* Mg₂Ni₂Ta₂O₉ (magnesium nickel tantalum oxide) (P3̄c1, trigonal): PBE+U energy of formation -2.7 eV per atom
* Al₆N₅P (P3m1, trigonal): PET-OMat-S (machine-learned potential) lowest optical phonon at the zone centre (negative if imaginary) 90.68 cm⁻¹